First-principles data

We ran r2SCAN on AgCuSb2Se4 (P21/c) and found that its modulus of rigidity is 16 GPa and its tensile modulus is 42 GPa.
When MgZrSb2O8 (Immm) is calculated with r2SCAN, the modulus of rigidity is 97 GPa and the tensile modulus is 248 GPa.
When HfTi3O8 (P-4m2) is calculated with r²SCAN+U, the modulus of rigidity is 53 GPa and the tensile modulus is 146 GPa.
When GaB4N5 (P3) is calculated with r2SCAN, the modulus of rigidity is 205 GPa and the tensile modulus is 505 GPa.
We ran r²SCAN+rVV10 on Al4As2S3 (Pna21) and found that its modulus of rigidity is 31 GPa and its tensile modulus is 76 GPa.
When magnesium aluminate (MgAl2O4) (Imma) is calculated with r2SCAN, the modulus of rigidity is 131 GPa and the tensile modulus is 325 GPa. Experiment gives MgAl2O4 (Fd-3m) a shear modulus of 107 GPa (ceramic, extrapolated to zero porosity). Experiment gives MgAl2O4 (spinel, Fd-3m) a Young's modulus of 275 GPa (ceramic, 298 K, grain size 50-200 um).
We ran r²SCAN+rVV10 on Cu2MgTe2 (P-3m1) and found that its modulus of rigidity is 24 GPa and its tensile modulus is 65 GPa.
We ran r²SCAN+rVV10 on Mg2GeS4 (Fd-3m) and found that its modulus of rigidity is 42 GPa and its tensile modulus is 107 GPa.
We ran r2SCAN on Ga5Sb4P (I-4) and found that its modulus of rigidity is 38 GPa and its tensile modulus is 94 GPa.
We ran r²SCAN+rVV10 on CdSb2 (I4122) and found that its modulus of rigidity is 16 GPa and its tensile modulus is 42 GPa.
When K3LiSi4 (Pnma) is calculated with r2SCAN, the modulus of rigidity is 8 GPa and the tensile modulus is 21 GPa.
When lanthanum disilicide (LaSi2) (P6/mmm) is calculated with PBEsol, the modulus of rigidity is 24 GPa and the tensile modulus is 65 GPa.